SCAN gives LaBiAl₂O₆ [P3̄m1] a theoretical Eg (direct) of 2.813 eV.
sX-LDA predicts that BaCaAg₂As₂ [P3̄m1] has a theoretical Eg (direct) of 0.285 eV.